We ran r²SCAN on Co₃NiAlSi₃ (cobalt nickel aluminum silicide) (P1) and found that its rigidity modulus is 123 GPa and its Young modulus is 313 GPa. When TiNi₃Sb₄ (titanium nickel antimonide) (P3m1) is calculated with r²SCAN+rVV10, the maximum local moment m_max is 0.37 Bohr magnetons, the saturation magnetic polarisation Js is 0.00 T and the absolute spin polarisation at the Fermi level is 1 %.